Task: estimate the r2SCAN-L result for VMo2B2 [No. 127].
Answer: density of states within about 0.2 eV of the Fermi level 0.506 states/eV per atom

Q: What does SG4 give for Sb2AlP2As [No. 164] (remark: without LO-TO splitting)?
A: The highest zone-center phonon is 257 cm⁻¹.

Q: What does PBEsol give for La2PSb [No. 123] (constrained to the La2AsSb lattice)?
A: The lowest optical phonon at the zone centre (negative if imaginary) is 61.68 cm⁻¹.

Task: estimate the LDA result for In2Al2AsP3 [No. 115].
Answer: formation energy -0.37 eV per atom

Q: What does PBEsol give for V3N [No. 182]?
A: The formation energy is -0.79 eV per atom.

Q: What does rVV10 give for ZnCN2 [R-3m]?
A: The shear modulus (Hill average) is 31.54 GPa, the Young's modulus (Hill average) is 86.52 GPa, the highest zone-centre vibration of the computed cell is 1992 cm⁻¹ and the Poisson's ratio (Hill average) is 0.371.

Task: estimate the LDA result for TiRu3Al2 [Cmmm] (remark: doubtful: it includes the strain energy of another functional's geometry).
Answer: formation energy -0.71 eV per atom

Q: What does GAM give for CaCu2Se2 [No. 164]?
A: The bulk modulus is 45 GPa.

Q: What does LDA give for Y6SnGeC2 [No. 225]?
A: The lowest optical phonon at the zone centre (negative if imaginary) is 51.24 cm⁻¹.

Q: What does PBEsol give for HfTiSi [No. 129]?
A: The resistivity times mean free path, ρλ (mean over directions) is 11.88 10⁻¹⁶ Ω m², the resistivity times mean free path, ρλ (in the basal plane) is 10.11 10⁻¹⁶ Ω m², the resistivity times mean free path, ρλ (along c) is 18.26 10⁻¹⁶ Ω m², the energy relative to the P-62m structure is 22.39 meV/atom and the Poisson's ratio (Hill average) is 0.297.

Task: estimate the r2SCAN-L result for SnPtO4 [No. 10].
Answer: calculated band gap 0.44 eV

Q: What does r²SCAN give for Nb2Os3Sn2 [R3m]?
A: The volume is 17.8 Å³ per atom.